amorphous InGaZnO4 of low density (5.24 g/cm³), In atom (bonded to 5 O; 3.94 Å from the defect) at interstitial H (charge -1; as H on metal; nearest metals In at 1.8 Å, In at 2.8 Å, Ga at 3.0 Å, Zn at 3.2 Å and In at 3.3 Å)
functional: r2SCAN
remark: not checked against measurements; a learned potential made the glass; usually not the lowest form at this charge; includes a lasting rearrangement of the glass; without the cell's charged background, about 0.2 eV higher per unit of positive charge; with the core hole its sign may differ
initial-state In 1s core-level shift (CLS) from the mean In binding energy in the defect-free film: -0.46 eV
initial-state chemical shift of the In 1s XPS binding energy from the same atom's defect-free value: -0.04 eV